Simulation summary

* Fe3Pd3Mn2 in Pmmm, -0.8% biaxial strain in the (001) plane: DFT (PBEsol) (remark: not the ground state) density of states within about 0.2 eV of the Fermi energy 1.024 states/eV per atom, degree of spin polarisation around E_F -50.06 %, largest local magnetic moment (spin contribution) 3.461 μB, energy difference ΔE with respect to the unstrained lattice 1.075 meV atom⁻¹, average of the two in-plane principal stresses (tension taken as positive) -1.860 GPa
* Sn3Si4C3 in R3m: revTPSS (remark: doubtful) density of states within about 0.2 eV of the Fermi energy 0.192 states/eV per atom
* SnSe in P-6m2: MS1 density of states within about 0.2 eV of the Fermi energy 0.291 states/eV per atom, avg. Fermi velocity v_F 6.474 10⁵ m/s
* ScHfAu4Si2 in Amm2, -0.8% equibiaxial strain in (001): r2SCAN meta-GGA density of states within about 0.2 eV of the Fermi energy 0.253 states/eV per atom, energy difference ΔE with respect to the unstrained lattice 1.771 meV atom⁻¹, average of the two in-plane principal stresses (tension taken as positive) -2.079 GPa
* Ag2TcFCl5 in I4mm, at the lattice parameters of K2TcFCl5: r2SCAN+SOC density of states within about 0.2 eV of the Fermi energy 0.889 states/eV per atom
* CrPd6Au2 in C2/m: DFT (PBEsol) density of states within about 0.2 eV of the Fermi energy 1.248 states/eV per atom, degree of spin polarisation around E_F 42.82 %, largest local magnetic moment (spin contribution) 2.945 μB
* PoSe3 in Im-3m, +1.5% equibiaxial strain in (001): DFT (PBEsol) density of states within about 0.2 eV of the Fermi energy 0.585 states/eV per atom, avg. Fermi velocity v_F 12.25 10⁵ m/s, average of the two in-plane principal stresses (tension taken as positive) 2.099 GPa
* Co4Pt5Cd in P4/mmm, at the lattice parameters of Co4Pt5Zn: DFT (PBEsol) density of states within about 0.2 eV of the Fermi energy 1.010 states/eV per atom, degree of spin polarisation around E_F -56.68 %, largest local magnetic moment (spin contribution) 1.820 μB, μ_orb of the most magnetic element 0.076 μB
* 1T-TiSe2, +1.5% uniaxial deformation along [11-20], cell otherwise fixed: DFT-LDA density of states within about 0.2 eV of the Fermi energy 0.324 states/eV per atom, avg. Fermi velocity v_F 3.953 10⁵ m/s, energy difference ΔE with respect to the unstrained lattice 1.733 meV atom⁻¹, uniaxial tensile stress (negative in compression) 1.835 GPa
* In2AlP3 in I4/mmm: DFT-LDA density of states within about 0.2 eV of the Fermi energy 0.450 states/eV per atom
* Nb5V2 in I4/mmm: vdW-DF-cx (remark: doubtful: the average over energy may be far from the value at the Fermi level itself, and can even change the other way) density of states within about 0.2 eV of the Fermi energy 1.534 states/eV per atom
* Ge3Si3C4 in Imm2: r2SCAN meta-GGA density of states within about 0.2 eV of the Fermi energy 0.115 states/eV per atom
* trigonal BaSi2 in P-3m1, +1.5% equibiaxial strain in (11-20): r2SCAN+D3(BJ) density of states within about 0.2 eV of the Fermi energy 0.267 states/eV per atom, avg. Fermi velocity v_F 5.733 10⁵ m/s
* Cu3Se2 in R32: OFR2 density of states within about 0.2 eV of the Fermi energy 0.889 states/eV per atom
* MoB in I4_1/amd, pressurized to 4 GPa: DFT (PBEsol) density of states within about 0.2 eV of the Fermi energy 0.321 states/eV per atom
* TiO in P-62m, +0.75% equibiaxial strain in (0001): HSE06 hybrid DFT density of states within about 0.2 eV of the Fermi energy 0.065 states/eV per atom, energy difference ΔE with respect to the unstrained lattice 1.826 meV atom⁻¹, average of the two in-plane principal stresses (tension taken as positive) 3.757 GPa
* Ag3InSnBi in R3, shear strain of +4.5% between the [0001] and [1-100] directions: DFT-LDA density of states within about 0.2 eV of the Fermi energy 0.361 states/eV per atom
* W5Ta in P4/mmm, -1% equibiaxial strain in (001): r2SCAN meta-GGA density of states within about 0.2 eV of the Fermi energy 0.362 states/eV per atom, energy difference ΔE with respect to the unstrained lattice 5.401 meV atom⁻¹, average of the two in-plane principal stresses (tension taken as positive) -5.571 GPa
* Mn3Si in Pm-3m: DFT (PBEsol) density of states within about 0.2 eV of the Fermi energy 1.014 states/eV per atom, avg. Fermi velocity v_F 1.990 10⁵ m/s, degree of spin polarisation around E_F 64.01 %, G_Hill 75.82 GPa, Young's modulus (Voigt–Reuss–Hill average) 205.4 GPa, c11 265.7 GPa
* ScPdSn in P-62m, uniaxial strain ∥ [0001]: -2%: v2-sregTM density of states within about 0.2 eV of the Fermi energy 0.385 states/eV per atom
* SnTe3 in P4/nmm: SG4 (remark: doubtful) density of states within about 0.2 eV of the Fermi energy 0.461 states/eV per atom
* Ta2B in I4/mcm, +1.5% biaxial strain in the (001) plane: r2SCAN meta-GGA density of states within about 0.2 eV of the Fermi energy 0.445 states/eV per atom, energy difference ΔE with respect to the unstrained lattice 9.394 meV atom⁻¹, average of the two in-plane principal stresses (tension taken as positive) 7.153 GPa
* IrFe8 in I4/mmm: SCAN+rVV10 density of states within about 0.2 eV of the Fermi energy 1.050 states/eV per atom, degree of spin polarisation around E_F -46.19 %, largest local magnetic moment (spin contribution) 2.634 μB
* ScRhGe in P-62m, uniaxial strain ∥ [11-20]: -1.6%: r2SCAN meta-GGA density of states within about 0.2 eV of the Fermi energy 0.344 states/eV per atom, energy difference ΔE with respect to the unstrained lattice 2.582 meV atom⁻¹, uniaxial tensile stress (negative in compression) -3.317 GPa